According to HSE06 (partly with r²SCAN force constants) + T-matrix and Boltzmann transport, a tantalum-for-gallium substitution (Ta(Ga)) in zinc-blende GaP (charge state 0, 2 unpaired spins) (remark: the same calculation in r2SCAN missed its lab check; leaves out scattering by the defect's spin or reorientation; from a small supercell, whose images affect the defect strongly) has a kL (300 K, defect conc. 1e17 cm⁻³) of 113 W/m-K, a phononic thermal conductivity at 300 K with 1 × 10¹⁸ defects per cubic centimeter of 104 W/m-K, a lattice thermal conductivity at 300 K for a defect concentration of 1 × 10¹⁹ cm⁻³ of 74.2 W/m-K, a κph (T = 300 K, N_def = 1 × 10²⁰ cm⁻³) of 37.6 W/m-K and a κ_lat(300 K) at a defect concentration of 1×10²¹ cm⁻³ of 14.8 W/m-K.
According to r²SCAN + T-matrix and Boltzmann transport, an oxygen-for-phosphorus substitution (O(P)) in ZB InP (charge state -1, free-carrier scattering neglected, defect concentration 1 × 10²⁰ cm⁻³) (remark: this method missed its lab check on dopants that give free carriers; the defect's scattering is probably a little low) has a lattice thermal conductivity at 300 K with a boundary scattering length of 20 nm of 3.73 W/m-K, a lattice thermal conductivity at 300 K with a boundary scattering length of 100 nm of 8.31 W/m-K and a lattice thermal conductivity at 300 K with a boundary scattering length of 1000 nm of 17.4 W/m-K.
At the PBEsol (partly with r²SCAN force constants) + T-matrix and Boltzmann transport level, V on Al's site in α-Al2O3 in R-3c (charge -1, 3 unpaired electrons, no free-carrier scattering, averaged over directions) (remark: the same calculation in r2SCAN missed its lab check on dopants that give free carriers; the defect's scattering is probably a little low; leaves out scattering by the defect's spin or reorientation) shows a kL (300 K, defect conc. 1e17 cm⁻³) of 36.5 W/m-K, a phononic thermal conductivity at 300 K with 1 × 10¹⁸ defects per cubic centimeter of 36.4 W/m-K, a lattice thermal conductivity at 300 K for a defect concentration of 1 × 10¹⁹ cm⁻³ of 35.9 W/m-K, a κph (T = 300 K, N_def = 1 × 10²⁰ cm⁻³) of 32.0 W/m-K and a κ_lat(300 K) at a defect concentration of 1×10²¹ cm⁻³ of 20.4 W/m-K.
At the r²SCAN + T-matrix and Boltzmann transport level, a bismuth-for-gallium substitution (Bi(Ga)) in wurtzite GaN (electrically neutral, 1x10^20 defects/cc) (remark: this method missed its lab check) shows an in-plane (⊥ c) lattice thermal conductivity at 300 K of 79.8 W/m-K and a lattice contribution to the thermal conductivity in the c direction at 300 K of 79.1 W/m-K.
According to HSE06 (partly with r²SCAN force constants) + T-matrix and Boltzmann transport, a bismuth-for-carbon substitution (Bi(C)) in 3C-SiC (charge state +1, free-carrier scattering neglected, defect concentration 1 × 10²⁰ cm⁻³) (remark: the same calculation in r2SCAN missed its lab check on dopants that give free carriers; the defect's scattering is probably a little low) has a lattice thermal conductivity at 300 K with a boundary scattering length of 20 nm of 29.1 W/m-K, a lattice thermal conductivity at 300 K with a boundary scattering length of 100 nm of 61.8 W/m-K and a lattice thermal conductivity at 300 K with a boundary scattering length of 1000 nm of 94.3 W/m-K.
According to PBEsol (partly with r²SCAN force constants) + T-matrix and Boltzmann transport, a fluorine-for-arsenic substitution (F(As)) in zinc-blende InAs in F-43m, cubic (off-centre F configuration, q = +2, n_def = 1 × 10^20 cm^-3, phonon–electron scattering omitted) (remark: the same calculation in r2SCAN missed its lab check on dopants that give free carriers; the defect's scattering is probably a little low; the host's gap nearly or wholly closes in this functional; rough, as a distortion around the defect is nearly unstable) has a lattice thermal conductivity κL at 300 K including only the force-constant perturbation of the defect of 7.11 W/m-K.
At the HSE06 (partly with r²SCAN force constants) + T-matrix and Boltzmann transport level, C on B's site in BN in F-43m (neutral, 1 unpaired electron, 1e20 defects/cm³) (remark: the same calculation in r2SCAN missed its lab check; leaves out scattering by the defect's spin or reorientation) shows a lattice thermal conductivity at 300 K with a boundary scattering length of 20 nm of 62.7 W/m-K, a lattice thermal conductivity at 300 K with a boundary scattering length of 100 nm of 176 W/m-K and a lattice thermal conductivity at 300 K with a boundary scattering length of 1000 nm of 393 W/m-K.
According to r²SCAN + T-matrix and Boltzmann transport, a substitutional tellurium impurity (Te(C)) in C in Fd-3m, cubic (defect charge -1, spin moment 1 μB, off-site Te configuration, scattering by free carriers excluded) (remark: this method missed its lab check on dopants that give free carriers; leaves out scattering by the defect's spin or reorientation; rough, as it's largely extrapolated to long waves) has a κ_lat(300 K) at a defect concentration of 1×10²¹ cm⁻³ of 88.5 W/m-K.
At the PBEsol (partly with r²SCAN force constants) + T-matrix and Boltzmann transport level, a substitutional tellurium impurity (Te(Ge)) in alpha-Ge (charge state +2, free-carrier scattering neglected, defect concentration 1 × 10²⁰ cm⁻³) (remark: the same calculation in r2SCAN missed its lab check on dopants that give free carriers; from a small supercell, whose images affect the defect strongly; the host's gap nearly or wholly closes in this functional) shows a lattice thermal conductivity at 300 K with a boundary scattering length of 20 nm of 6.17 W/m-K, a lattice thermal conductivity at 300 K with a boundary scattering length of 100 nm of 11.9 W/m-K and a lattice thermal conductivity at 300 K with a boundary scattering length of 1000 nm of 20.8 W/m-K.
According to PBEsol (partly with r²SCAN force constants) + Boltzmann transport (3- and 4-phonon and isotope scattering), corundum-type Ga2O3 (remark: not checked against measurements) has an in-plane (⊥ c) lattice thermal conductivity at 300 K of 15.1 W/m-K and a lattice contribution to the thermal conductivity in the c direction at 300 K of 15.6 W/m-K. Experiment gives Ga2O3 (β, C2/m) a thermal conductivity of 21 W/(m K).
According to r²SCAN + T-matrix and Boltzmann transport, an antimony-for-beryllium substitution (Sb(Be)) in alpha-BeO (defects of charge +1 at 1×10²⁰ cm⁻³, no scattering by free electrons or holes, mean over crystal directions) (remark: this method missed its lab check on dopants that give free carriers; the defect's scattering is probably a little low) has a lattice thermal conductivity κL at 300 K including only the force-constant perturbation of the defect of 114 W/m-K.
At the PBEsol (partly with r²SCAN force constants) + T-matrix and Boltzmann transport level, a boron interstitial (B(i)) in zinc-blende Ge0.5Si0.5 in F-43m, cubic (ordered model, q = +1, without phonon-carrier scattering) (remark: the same calculation in r2SCAN missed its lab check on dopants that give free carriers; from a small supercell, whose images affect the defect strongly; the real, disordered material conducts heat much less well) shows a kL (300 K, defect conc. 1e17 cm⁻³) of 109 W/m-K, a phononic thermal conductivity at 300 K with 1 × 10¹⁸ defects per cubic centimeter of 108 W/m-K, a lattice thermal conductivity at 300 K for a defect concentration of 1 × 10¹⁹ cm⁻³ of 99.9 W/m-K, a κph (T = 300 K, N_def = 1 × 10²⁰ cm⁻³) of 70.4 W/m-K and a κ_lat(300 K) at a defect concentration of 1×10²¹ cm⁻³ of 35.6 W/m-K.
According to r²SCAN + T-matrix and Boltzmann transport, an oxygen interstitial (O(i)) in AlSb in F-43m, cubic (charge state -2, free-carrier scattering neglected, defect concentration 1 × 10²⁰ cm⁻³) (remark: this method missed its lab check on dopants that give free carriers; the defect's scattering is probably a little low) has a LTC at 300 K with the defect modelled as massless and altering only the interatomic force constants of 18.6 W/m-K.
At the PBEsol (partly with r²SCAN force constants) + T-matrix and Boltzmann transport level, interstitial Li in β-Si3N4 in P63/m (charge +1, no free-carrier scattering, 1e20 defects/cm³, averaged over directions) (remark: the same calculation in r2SCAN missed its lab check on dopants that give free carriers; the defect's scattering is probably a little low; this method makes the pure crystal's conductivity far too high; rough, as an atom is too loosely held to be harmonic) shows a lattice thermal conductivity at 300 K with a boundary scattering length of 20 nm of 21.8 W/m-K, a lattice thermal conductivity at 300 K with a boundary scattering length of 100 nm of 52.1 W/m-K and a lattice thermal conductivity at 300 K with a boundary scattering length of 1000 nm of 102 W/m-K.
According to PBEsol (partly with r²SCAN force constants) + T-matrix and Boltzmann transport, an antimony-for-magnesium substitution (Sb(Mg)) in periclase (MgO) (charge state +1, free-carrier scattering neglected, defect concentration 1 × 10²⁰ cm⁻³) (remark: the same calculation in r2SCAN missed its lab check on dopants that give free carriers; the defect's scattering is probably a little low) has a lattice thermal conductivity at 300 K with a boundary scattering length of 20 nm of 15.4 W/m-K, a lattice thermal conductivity at 300 K with a boundary scattering length of 100 nm of 22.6 W/m-K and a lattice thermal conductivity at 300 K with a boundary scattering length of 1000 nm of 29.0 W/m-K.
At the r²SCAN + T-matrix and Boltzmann transport level, a substitutional bismuth impurity (Bi(Si)) in diamond cubic Si (charge state +1, free-carrier scattering neglected, defect concentration 1 × 10²⁰ cm⁻³) (remark: this method missed its lab check on dopants that give free carriers) shows a κ_lat at 300 K with the defects modeled as pure mass disorder of 57.3 W/m-K and a lattice thermal conductivity κL at 300 K including only the force-constant perturbation of the defect of 135 W/m-K.
According to r²SCAN + T-matrix and Boltzmann transport, a palladium-for-indium substitution (Pd(In)) in cubic In2O3 (1 × 10²⁰ cm⁻³ defects in the +1 charge state on S6 indium sites, excluding phonon scattering by free carriers) (remark: this method missed its lab check on dopants that give free carriers; the defect's scattering is probably a little low) has a lattice thermal conductivity κL at 300 K including only the force-constant perturbation of the defect of 12.8 W/m-K.
According to HSE06 (partly with r²SCAN force constants) + T-matrix and Boltzmann transport, a fluorine-for-oxygen substitution (F(O)) in wurtzite ZnO in P63mc, hexagonal (charge state +1, free-carrier scattering neglected, directionally averaged) (remark: the same calculation in r2SCAN missed its lab check on dopants that give free carriers; the defect's scattering is probably a little low) has a kL (300 K, defect conc. 1e17 cm⁻³) of 54.1 W/m-K, a phononic thermal conductivity at 300 K with 1 × 10¹⁸ defects per cubic centimeter of 54.0 W/m-K, a lattice thermal conductivity at 300 K for a defect concentration of 1 × 10¹⁹ cm⁻³ of 52.8 W/m-K, a κph (T = 300 K, N_def = 1 × 10²⁰ cm⁻³) of 44.7 W/m-K and a κ_lat(300 K) at a defect concentration of 1×10²¹ cm⁻³ of 25.7 W/m-K.
At the HSE06 (partly with r²SCAN force constants) + T-matrix and Boltzmann transport level, Ta on Zn's site in ZnInGaO4 in R3m (ordered model, charge +3, no free-carrier scattering, 1e20 defects/cm³, averaged over directions) (remark: the same calculation in r2SCAN missed its lab check on dopants that give free carriers; the defect's scattering is probably a little low; the real, disordered material conducts heat much less well) shows a lattice thermal conductivity at 300 K with a boundary scattering length of 20 nm of 4.54 W/m-K, a lattice thermal conductivity at 300 K with a boundary scattering length of 100 nm of 6.96 W/m-K and a lattice thermal conductivity at 300 K with a boundary scattering length of 1000 nm of 11.0 W/m-K.
At the HSE06 (partly with r²SCAN force constants) + T-matrix and Boltzmann transport level, interstitial Na in cubic BAs in F-43m (charge +1, no free-carrier scattering) (remark: the same calculation in r2SCAN missed its lab check on dopants that give free carriers) shows a kL (300 K, defect conc. 1e17 cm⁻³) of 1580 W/m-K, a phononic thermal conductivity at 300 K with 1 × 10¹⁸ defects per cubic centimeter of 1300 W/m-K, a lattice thermal conductivity at 300 K for a defect concentration of 1 × 10¹⁹ cm⁻³ of 585 W/m-K, a κph (T = 300 K, N_def = 1 × 10²⁰ cm⁻³) of 187 W/m-K and a κ_lat(300 K) at a defect concentration of 1×10²¹ cm⁻³ of 77.6 W/m-K.
At the r²SCAN + T-matrix and Boltzmann transport level, Co on Al's site in wurtzite AlN in P63mc (charge -1, 3 unpaired electrons, no free-carrier scattering, 1e20 defects/cm³, averaged over directions) (remark: this method missed its lab check on dopants that give free carriers; the defect's scattering is probably a little low; leaves out scattering by the defect's spin or reorientation) shows a lattice thermal conductivity κL at 300 K including only the force-constant perturbation of the defect of 232 W/m-K.
According to r²SCAN + T-matrix and Boltzmann transport, a tin-for-gallium substitution (Sn(Ga)) in cubic GaAs (charge state +1, free-carrier scattering neglected, defect concentration 1 × 10²⁰ cm⁻³) (remark: this method missed its lab check on dopants that give free carriers; the defect's scattering is probably a little low) has a lattice thermal conductivity κL at 300 K including only the force-constant perturbation of the defect of 40.5 W/m-K.
According to HSE06 (partly with r²SCAN force constants) + T-matrix and Boltzmann transport, F on O's site in rutile SnO2 in P42/mnm (charge +1, no free-carrier scattering, 1e20 defects/cm³) (remark: the same calculation in r2SCAN missed its lab check on dopants that give free carriers; the defect's scattering is probably a little low) has an in-plane (⊥ c) lattice thermal conductivity at 300 K of 37.6 W/m-K and a lattice contribution to the thermal conductivity in the c direction at 300 K of 55.3 W/m-K.
At the HSE06 (partly with r²SCAN force constants) + T-matrix and Boltzmann transport level, a silicon-for-germanium substitution (Si(Ge)) in rutile GeO2 (neutral defects, 1 × 10²⁰ cm⁻³, directionally averaged) (remark: the same calculation in r2SCAN missed its lab check) shows a κ_lat at 300 K with the defects modeled as pure mass disorder of 49.5 W/m-K and a lattice thermal conductivity κL at 300 K including only the force-constant perturbation of the defect of 50.8 W/m-K.